First-principles data

DFT (LDA) run on NiBi4 (space group P4/nbm), (100) surface, 13.0 Å film (remark: doubtful) finished: density of states within about 0.2 eV of the Fermi energy = 0.558 states/eV per atom
DFT-PBEsol run on AlSiP3 (space group Pnma), (100) surface, 8.8 Å film (remark: doubtful: the cells may differ in a second way, such as a distortion that only some of them made, so their differences needn't come from the stated change) finished: calculated E_gap = 0.36 eV
DFT-r2SCAN run on CuPb2 (space group Fm-3m) finished: incompressibility = 56 GPa
DFT-r2SCAN run on ScTaO4 (space group Pmn21) finished: formation energy = -3.34 eV atom⁻¹
DFT-PBEsol run on ordered GaAs0.75Sb0.25 (space group Cm), substitutional Si impurity at the Ga site (site 3 of 8), 1 out of 24 finished: calculated ε(lowest unoccupied) − ε(highest occupied) = 0.000 eV
DFT-PBEsol run on ScPd14Zn (space group P4/mmm), neutral Pd vacancy (site 5 of 5), vs. pure elements, 32 atoms/cell finished: energy of formation = 1.49 eV
DFT-PBEsol run on La2PtZn3Ga4 (space group P-4m2), neutral Zn vacancy (5-fold site), vs. pure elements, 40 atoms/cell finished: energy of formation = 1.21 eV
DFT-r2SCAN run on WCo3Ni4 (space group I4/mmm), Fe substituting for Co (next to 4 Co and 8 Ni), 1 in 12 finished: density of states within about 0.4 eV of the Fermi energy = 0.779 states/eV per atom, electron spin polarization in an energy window around E_F = -41.31 %, total spin moment per cell = 27.38 μ_B, largest local magnetic moment (spin contribution) = 3.185 μ_B
DFT-PBEsol run on CuGa3As2Se2 (space group P-4m2), substitutional Co impurity at the Cu site, 1 out of 4 finished: calculated ε(lowest unoccupied) − ε(highest occupied) = 0.000 eV
DFT-PBEsol run on Cs2VF4 (space group I4/mmm), (001) surface plane, thickness t = 14.6 Å (remark: not the ground state; doubtful: the k-mesh, or the interpolation on it, may be too coarse) finished: largest local magnetic moment (spin contribution) = 2.305 μ_B
HSE06+D3 run on ScAgP2Se6 (space group P-31c), freestanding sheet, number of layers: 4 (remark: doubtful: the cell may not be fully relaxed) finished: calculated E_gap = 2.61 eV
SCAN+rVV10 run on α-cristobalite GeO2 (space group P41212), substitutional Br impurity at the O site, 1 out of 16 finished: total spin moment per cell = 1 μ_B, largest local magnetic moment (spin contribution) = 0.324 μ_B
DFT-HSE06 run on Pt2NiAg (space group R-3m), (11-20) surface plane, thickness t = 6.8 Å finished: magnetic moment = 0.49 μ_B/atom
AM05 run on CaMo6Te6 (space group P-6), neutral Te self-interstitial, vs. pure elements, 26 atoms/cell (remark: doubtful: it includes the strain energy of another functional's geometry) finished: energy of formation = 1.71 eV
vdW-DF3-opt2 run on MgNbPt2 (space group P4/mmm), neutral H at an interstitial site, 32 atoms/cell finished: density of states within about 0.4 eV of the Fermi energy = 0.425 states/eV per atom
r2SCAN-L run on Ba2MgRuO6 (space group Fm-3m), substitutional Os impurity at the Ru site, 1 out of 4 (remark: not the ground state) finished: density of states within about 0.4 eV of the Fermi energy = 0.358 states/eV per atom, electron spin polarization in an energy window around E_F = 66.45 %, total spin moment per cell = 7.985 μ_B, largest local magnetic moment (spin contribution) = 1.561 μ_B
TM run on Fe5Al2Si (space group Fmmm), In substituting for Si, 1 in 4 finished: density of states within about 0.4 eV of the Fermi energy = 0.715 states/eV per atom, total spin moment per cell = 0.021 μ_B, largest local magnetic moment (spin contribution) = 2.113 μ_B
r2SCAN+D4 run on ordered In0.8Al0.2As0.6Sb0.4 (space group Cm) (remark: doubtful: it includes the strain energy of another functional's geometry) finished: formation energy = -0.32 eV atom⁻¹
DFT-PBEsol run on Ti5TaC5 (space group P-1), neutral O at an interstitial site, 33 atoms/cell finished: density of states within about 0.4 eV of the Fermi energy = 0.321 states/eV per atom
DD-PBE0 run on cubic spinel ZnGa2O4, substitutional Ir impurity at the Zn site, 1 out of 4 finished: calculated ε(lowest unoccupied) − ε(highest occupied) = 2.568 eV, total spin moment per cell = 3 μ_B, largest local magnetic moment (spin contribution) = 1.859 μ_B
DFT-PBEsol run on La2FeGa10 (space group Fmmm), substitutional Si impurity at the Ga site (site 2 of 4), 1 out of 20 (remark: not the ground state) finished: density of states within about 0.4 eV of the Fermi energy = 0.444 states/eV per atom, electron spin polarization in an energy window around E_F = -33.41 %, total spin moment per cell = 1.566 μ_B, largest local magnetic moment (spin contribution) = 0.904 μ_B
DFT-HSE06 run on La2YScO6 (space group R3), substitutional Ba impurity at the La site (site 2 of 2), 1 out of 6 finished: calculated max. energy gap near E_F = 4.707 eV, calculated ε(lowest unoccupied) − ε(highest occupied) = 0.000 eV, total spin moment per cell = 1 μ_B, largest local magnetic moment (spin contribution) = 0.243 μ_B
DD-r2SCANH run on RbRuCl6 (space group R-3m) finished: calculated max. energy gap near E_F = 1.948 eV, calculated ε(lowest unoccupied) − ε(highest occupied) = 1.948 eV, largest local magnetic moment (spin contribution) = 2.065 μ_B
PET-MAD-S 1.6 (machine-learned potential) run on ordered Zr5Zn0.5Cd0.5Pb3 (space group P-31m) finished: incompressibility = 91 GPa